Calculated properties

IrBiS [P213] by HSE06 with spin-orbit coupling where it matters, averaged at 300 K, over all directions => mean hole mass in HSE06 0.397 mₑ
half-Heusler SnPtHf by HSE06 with spin-orbit coupling where it matters, averaged at 300 K => mean hole mass in HSE06 0.72 mₑ
CdAg2SiSe2S2 [C2] by HSE06 with spin-orbit coupling where it matters, averaged at 300 K, over all directions => mean hole mass in HSE06 1.01 mₑ
rock-salt PbTe [Fm-3m], carriers: holes by HSE06 with spin-orbit coupling where it matters, averaged at 300 K, over all directions => mean hole mass in HSE06 0.06 mₑ; vs experiment: hole mass = 0.2 m_e (rock salt)
Mg2CdSe3 [Cc], carriers: holes by HSE06 with spin-orbit coupling where it matters, averaged at 300 K, over all directions => mean hole mass in HSE06 1.14 mₑ
Ag2BeSnSe4 [I-4], carriers: holes by HSE06 with spin-orbit coupling where it matters, averaged at 300 K => mean hole mass in HSE06 0.68 mₑ
tolovkite (IrSbS) [P213] by HSE06 with spin-orbit coupling where it matters, averaged at 300 K, over all directions => mean hole mass in HSE06 0.458 mₑ
PbGe2I6 [R-3m] by HSE06 with spin-orbit coupling where it matters, averaged at 300 K => mean hole mass in HSE06 1.14 mₑ
SnHf3O8 [P2], carriers: holes by HSE06 with spin-orbit coupling where it matters, averaged at 300 K, over all directions => mean hole mass in HSE06 3.49 mₑ
SnS2 [Fd-3m] by HSE06 with spin-orbit coupling where it matters, averaged at 300 K => mean hole mass in HSE06 0.82 mₑ
chalcopyrite CuAlS2 [I-42d] by HSE06 with spin-orbit coupling where it matters, averaged at 300 K, over all directions => mean hole mass in HSE06 1.28 mₑ; vs experiment: hole mass = 1.1 m_e (single crystal, heavy holes, topmost valence band V1, from exciton translation mass 1.0-1.3, exciton reflectivity analysis)
ordered Sb2Te1.5Se1.5 [Cm] by HSE06 with spin-orbit coupling where it matters, averaged at 300 K, over all directions => mean hole mass in HSE06 0.15 mₑ
BaTe3O7 [P21/c] by HSE06 with spin-orbit coupling where it matters, averaged at 300 K, over all directions => mean hole mass in HSE06 14.59 mₑ
Zn2TiON2 [Cmc21] by HSE06 with spin-orbit coupling where it matters, averaged at 300 K, over all directions => mean hole mass in HSE06 1.54 mₑ
BiSe2 [C2/m] by HSE06 with spin-orbit coupling where it matters, averaged at 300 K => mean hole mass in HSE06 0.29 mₑ
SnK2As2S6 [P-3] by HSE06 with spin-orbit coupling where it matters, averaged at 300 K => mean hole mass in HSE06 2.24 mₑ
chalcopyrite SnBeAs2 by HSE06 with spin-orbit coupling where it matters, averaged at 300 K, over all directions => mean hole mass in HSE06 0.33 mₑ
AgZnInSe3 [C2221], carriers: holes by HSE06 with spin-orbit coupling where it matters, averaged at 300 K, over all directions => mean hole mass in HSE06 0.66 mₑ
S4N2 [P42nm] by HSE06 with spin-orbit coupling where it matters, averaged at 300 K => mean hole mass in HSE06 11.90 mₑ
Zn3SbI3 [Pm], carriers: both by HSE06 with spin-orbit coupling where it matters, averaged at 300 K => mean hole mass in HSE06 0.34 mₑ
Li2GeO3 [Cmc21] by HSE06 with spin-orbit coupling where it matters, averaged at 300 K, over all directions => mean hole mass in HSE06 3.64 mₑ
TaAuCa2O6 [P21/m] by HSE06 with spin-orbit coupling where it matters, averaged at 300 K, over all directions => mean hole mass in HSE06 2.96 mₑ
chalcopyrite SnMgAs2 by HSE06 with spin-orbit coupling where it matters, averaged at 300 K => mean hole mass in HSE06 0.51 mₑ
BiSbSe3 [Pnma] by HSE06 with spin-orbit coupling where it matters, averaged at 300 K, over all directions => mean hole mass in HSE06 1.29 mₑ